DFT results

Pt6Ti5Mg (Immm) by r2SCAN => magnetic moment 0.0 Bohr magnetons per atom
Mn2AgTlBr8 (P-3) by r²SCAN+U+rVV10 => magnetic moment 0.7 Bohr magnetons per atom
YFeGe3 (Cmcm) by r2SCAN => magnetic moment 0.0 Bohr magnetons per atom
IrMnGe (P-62m) by r2SCAN => magnetic moment 1.3 Bohr magnetons per atom